Calculated properties

r2SCAN+rVV10 run on BaSrMgP2 in Cmc21 finished: formation energy = -1.2 eV per atom
r2SCAN run on orthorhombic Ba2Pd2Sn in Immm, spin polarisation off finished: formation energy = -0.7 eV per atom
r2SCAN run on (311) cubic Ga8BiAs7 surface in F-43m finished: specific surface energy = 0.7 J m-2
r2SCAN+rVV10 run on hexagonal Ti2Ge in P-62m finished: formation energy = -0.7 eV per atom
BSE on r2SCAN run on orthorhombic ZnSiN2 in Pna21 finished: linear dichroism in N K-edge XAS = 1.35 Mb, BSE depth of the lowest-energy N K-edge XAS peak below the CBM = -1.0 eV
full matrix elements in PBEsol, on HSE06's bands run on monoclinic ordered BeSnAs1.5P0.5 in C2 finished: mobility of electrons from a full-matrix-element calculation = 320 cm2/V·s, hole mobility calculated with full matrix elements = 860 cm2/V·s
r2SCAN run on Th2Au3Al4Si2 in Cmmm, (021) surface finished: E_vac − E_F = 3.6 eV
r2SCAN+rVV10 run on orthorhombic La2BiTe5 in Amm2 finished: volume = 33 Å^3/atom
r2SCAN run on CdBeSi2N4 in I-4, (110) surface finished: specific surface energy = 2.0 J m-2
G0W0 with the Bethe-Salpeter equation (from r2SCAN) run on K3Ag9Sb4S12 in I-4 (remark: estimated for the indirect exciton, with the direct one at 2.60 eV) finished: computed optical band gap (G0W0-BSE) = 2.51 eV
PBEsol run on rhombohedral Hf2AsTe2 in R-3m finished: compression modulus = 41 GPa
PBEsol run on orthorhombic BaAg3Al5 in Cmcm finished: modulus of elasticity in shear = 32 GPa, E-modulus = 85 GPa
derived from AMSET without the carriers' screening of phonons (r2SCAN's bands fitted to HSE06's, with spin-orbit coupling), and from the phonons' Boltzmann equation (r2SCAN+rVV10) run on orthorhombic ScInS3 in Cmc2_1 finished: figure of merit zT at 900 K and optimal electron doping, with κ_l scaled from its 300 K value = 0.51
PBEsol run on SrSc2O2 in I4/mmm, (103) surface finished: specific surface energy = 0.7 J m-2
HSE06 run on monoclinic Lu2WO6 in P2/c finished: computed smallest direct gap = 4.75 eV, computed E_g (with SOC) = 4.66 eV
an optimally tuned hybrid with spin-orbit coupling run on Hg3WO6 in P-1 finished: computed E_g = 2.6 eV
r2SCAN run on orthorhombic HoCoSi2 in Cmcm finished: formation energy = -0.8 eV per atom
the Bethe-Salpeter equation for an X-ray absorption spectrum (on r2SCAN's bands) run on CaFe2O4-type BaDy2O4 (remark: at one of O's 4 sites) finished: BSE absorption cross-section at the first O K-edge peak = 1.98 Mb
the bands' velocities (r2SCAN, with PBEsol's spin-orbit correction) run on tetragonal CsIr2P2 in I4/mmm finished: plasma energy ħω_p (r2SCAN) = 3.34 eV
r2SCAN+rVV10 run on (20-21) trigonal Fe2Zn surface in P-3m1 finished: E_vac − E_F = 4.0 eV
r2SCAN run on orthorhombic NbNiAs in Pnma finished: formation energy = -0.6 eV per atom
r2SCAN run on rhombohedral Zr8O3N4 in R-3m finished: crystal density = 7.19 g/cm^3, energy above the lowest-energy combination of other phases = 103 meV/atom, atomization energy per atom = 7.00 eV per atom, electronic DOS g(E_F) = 0.37 per eV per atom
r2SCAN+rVV10 run on chalcopyrite ZnSnAs2 finished: largest principal value of the r2SCAN BTE lattice thermal conductivity tensor at 300 K = 18.64 W m⁻¹ K⁻¹
r2SCAN+rVV10 run on monoclinic Ag2CO3 (remark: with a line 77% as strong at 132 cm⁻¹) finished: phonon frequency ω of the strongest Raman-active mode with 120 < ω < 400 cm⁻¹ = 124 cm^-1
r2SCAN run on tetragonal Cu2AlSi2 in P4/nmm finished: net spin moment = 0.0 μB/atom
PBEsol run on hexagonal CaYIn in P6_3/mmc finished: Allen–Dynes logarithmic average frequency = 10.3 meV, λ⟨ω²⟩ = 20 meV²
r2SCAN run on Tl3VO4 in Imm2 finished: formation energy = -1.7 eV per atom
r2SCAN+rVV10 run on CuIn5Se4S4 in P-42m finished: formation energy = -0.7 eV per atom
r2SCAN+rVV10 run on trigonal ordered CdTe0.8Se0.2 in P3m1 finished: electron effective mass in the lightest direction = 0.13 m_0, electron effective mass in the heaviest direction = 0.18 m_0, energy of the next band above the CBM at the same k-point, relative to the CBM = 0.66 eV, smallest vertical gap to the next band up among states near the conduction band edge = 0.47 eV, energy of the lowest opposite-spin conduction state above the conduction band minimum = 0.00 eV, m_h* along the lightest direction = 0.63 m_0
r2SCAN run on LaNi2B2 in C2/c finished: crystal density = 7.03 g/cm^3, energy above the lowest-energy combination of other phases = 21 meV/atom, atomization energy per atom = 5.60 eV per atom, electronic DOS g(E_F) = 0.47 per eV per atom
r2SCAN run on PuNi3-type YIr3 finished: √⟨v_F²⟩ = 2.65 10⁵ m/s, ħω_p,a = 2.96 eV, plasma frequency along the b axis = 2.96 eV, plasma frequency along the c axis = 3.35 eV
r2SCAN run on Zn3MoN4 in Pmn21 finished: ε_inf = 7.04, lowest optical phonon frequency ω_opt(Γ) = 108 cm^-1, highest phonon frequency at Γ with the non-analytical term correction = 849 cm^-1